formula & space group & case & functional & remark & result \\
\hline
Ba2Ag3Se2S2 & I4/mmm & - & HSE06 & doubtful: it includes the strain energy of another functional's geometry & formation energy -1.05 eV/atom \\
(10-10) CuS2 surface & R-3m & thickness t = 8.4 Å & HISS & doubtful: it includes the strain energy of another functional's geometry & surface energy σ 0.26 J/m2 \\
Pd2B & Pnnm & - & HSEsol & - & mean density of states in a window of roughly ±0.4 eV centred on E_F 0.207 states/eV per atom \\
PdPt5 & P4/mmm & - & r²SCAN+SOC & - & mean density of states in a window of roughly ±0.2 eV centred on E_F 1.594 states/eV per atom \\